First-principles data

Within HSE06, an added N atom (bonded to 1 H at 1.01 Å, 1 O at 1.43 Å, 1 Zn at 1.94 Å and 1 In at 2.12 Å; 2.0 Å into the amorphous In3GaZn2O8 from the interface) at N on O's site with added H (charge +2; 1.6 Å into the amorphous In3GaZn2O8 from the interface) in a stack of a-HfO2/a-In3GaZn2O8 stack (remark: one small model of the interface; includes a wider rearrangement of the stack; a lower structure may be missing) is found to have a q_IAO(N) in the ground state of -0.63 e.

An N atom (bonded to 1 H at 1.01 Å and 2 Si at 1.73 to 1.74 Å; 0.9 Å into the amorphous Si2N2O from the interface) in a stack of Si2N2O layer on the (001) surface of silicon was studied in HSE06 (remark: one small model of the interface), where its q_IAO(N) in the ground state equals -1.02 e.

An N atom (bonded to 1 H at 1.01 Å and 2 Si at 1.69 to 1.71 Å; 0.3 Å into the amorphous SiO2 from the interface) in a stack of N-incorporated SiO2 on Si(110) was studied in HSE06 (remark: one small model of the interface), where its q_IAO(N) in the ground state equals -1.04 e.

An added N atom (bonded to 1 H at 1.02 Å and 3 Zn at 1.94 to 2.03 Å; 2.0 Å into the amorphous InGaZn4O7 from the interface) at N on O's site with added H (charge 0; 1.7 Å into the amorphous InGaZn4O7 from the interface) in a stack of a-Al2O3/a-InGaZn4O7 stack was studied in HSE06 (remark: one small model of the interface; a lower structure may be missing), where its q_IAO(N) in the ground state equals -1.54 e.

An N atom (bonded to 1 Si at 1.71 Å and 3 Al at 1.85 to 1.98 Å; 0.6 Å into the amorphous Al2O3 from the interface) in a stack of a-Al2O3/a-Si3N4 stack was studied in HSE06 (remark: one small model of the interface), where its q_IAO(N) in the ground state equals -1.14 e.

An N atom (bonded to 2 Si at 1.68 to 1.69 Å with an angle of 138°; 0.0 Å from the defect's centre; 5.1 Å into the amorphous Si3N4 from the interface) at an N dangling bond (backed by two Si) (charge 0; spin moment 1 μB; 5.1 Å into the amorphous Si3N4 from the interface) in a stack of model 2 of the SiO2/Si3N4 interface was studied in HSE06 (remark: one small model of the interface), where its q_IAO(N) in the ground state equals -0.84 e.

Within HSE06, an N atom (bonded to 1 Si at 1.80 Å, 1 Al at 1.90 Å and 2 Ga at 1.95 to 1.98 Å; 0.7 Å into the Al0.25Ga0.75N from the interface at the N face (000-1) of Al0.25Ga0.75N) in a stack of Al0.25Ga0.75N with SiO2 films on its polar faces (remark: one small model of the interface) is found to have a q_IAO(N) in the ground state of -0.97 e.

Within HSE06, an N atom (bonded to 4 Ga at 1.92 to 1.95 Å; 1.7 Å into the GaN from the interface) in a stack of SiO2 on (1-100)-oriented GaN (remark: one small model of the interface) is found to have a q_IAO(N) in the ground state of -0.88 e.

An N atom (bonded to 1 H at 1.02 Å and 3 Ga at 1.90 to 1.94 Å; 1.0 Å into the GaN from the interface) in a stack of Si3N4 on (1-100)-oriented GaN was studied in HSE06 (remark: one small model of the interface), where its q_IAO(N) in the ground state equals -0.83 e.

Within HSE06, an N atom (bonded to 3 Si at 1.77 to 1.82 Å; 1.0 Å into the 4H-SiC from the interface at the C face (000-1) of 4H-SiC) in a stack of 4H-SiC with a nitrided SiO2 dielectric on its polar faces (remark: one small model of the interface) is found to have a q_IAO(N) in the ground state of -1.03 e.

Within HSE06, an N atom (bonded to 3 Si at 1.71 to 1.76 Å; 2.6 Å from the defect's centre; 0.1 Å into the amorphous Si3N4 from the interface) at an N dangling bond (backed by two Si) with O in place of the N (charge 0; 0.6 Å into the amorphous Si3N4 from the interface) in a stack of Si3N4 layer on the (001) surface of silicon (remark: one small model of the interface) is found to have a q_IAO(N) in the ground state of -1.08 e.

An N atom (bonded to 3 Si at 1.70 to 2.04 Å; 2.0 Å from the defect's centre; 1.8 Å into the amorphous Si3N4 from the interface at the N face (000-1) of Al0.25Ga0.75N) at a Si dangling bond (backed by three N) (charge -1; 1.0 Å into the amorphous Si3N4 from the interface at the N face (000-1) of Al0.25Ga0.75N) in a stack of Si3N4 on the polar faces of Al0.25Ga0.75N was studied in HSE06 (remark: one small model of the interface), where its q_IAO(N) in the ground state equals -1.07 e.

Within HSE06, an N atom (bonded to 3 Ge at 1.84 to 1.89 Å; 0.7 Å into the amorphous GeO2 from the interface) in a stack of nitrided GeO2 on Ge(001) (remark: one small model of the interface) is found to have a q_IAO(N) in the ground state of -0.96 e.

An N atom (bonded to 4 Ga at 1.93 to 1.95 Å; 6.2 Å into the GaN from the interface at the N face (000-1) of GaN) in a stack of HfO2 on (0001)-oriented GaN was studied in HSE06 (remark: one small model of the interface), where its q_IAO(N) in the ground state equals -0.86 e.